Zr4RuAlC2 [P-6m2] by SCAN (remark: doubtful: it includes the strain energy of another functional's geometry) => ΔHf -0.67 eV atom⁻¹
Sc4ZrTaCo6 [I4/mmm] by r2SCAN => ΔHf -0.33 eV atom⁻¹
cobalt monoboride (CoB) [I4_1/amd, tetragonal] by PBEsol => ΔHf -0.43 eV atom⁻¹
W3S4Se2 [P3m1, trigonal] by r2SCAN+D3(BJ) => ΔHf -0.84 eV atom⁻¹
Mn3B4 [Immm, orthorhombic] by MACE-MPA-0 (machine-learned potential) => ΔHf -0.49 eV atom⁻¹ [experiment: formation enthalpy -0.35 eV/atom (orthorhombic, 298 K)]
Cs2InCrBr6 [Fm-3m, cubic] by r2SCAN (remark: not the ground state) => ΔHf -1.56 eV atom⁻¹
NiAgB2F8 [P-3m1, trigonal] by vdW-DF-C09 (remark: doubtful: it includes the strain energy of another functional's geometry) => ΔHf -2.15 eV atom⁻¹
KGaTe2 [I-42d, tetragonal] by HSE06 (remark: doubtful: it includes the strain energy of another functional's geometry) => ΔHf -0.79 eV atom⁻¹
CuOF [C2/m] by HSE06+D3(BJ) (remark: doubtful: it includes the strain energy of another functional's geometry) => ΔHf -0.67 eV atom⁻¹
Hf4TiC5 [R-3m, rhombohedral] by r2SCAN+rVV10 (remark: doubtful: it includes the strain energy of another functional's geometry) => ΔHf -1.11 eV atom⁻¹
Mn5PtNi2 [I4/mmm, tetragonal] by PBEsol (remark: doubtful) => ΔHf -0.06 eV atom⁻¹
CrB3 [R-3m] by PBEsol (remark: doubtful: it includes the strain energy of another functional's geometry) => ΔHf -0.28 eV atom⁻¹
La2Cu2AlGa5 [Amm2, orthorhombic] by r2SCAN => ΔHf -0.58 eV atom⁻¹
CuGaSiTe4 [I-4] by rSCAN (remark: doubtful: it includes the strain energy of another functional's geometry) => ΔHf -0.24 eV atom⁻¹
Ni2Mo [P63/mmc] by PBEsol => ΔHf -0.03 eV atom⁻¹
PdNi6Au3Sn2 [P-3m1, trigonal] by SevenNet-0 (machine-learned potential) => ΔHf -0.08 eV atom⁻¹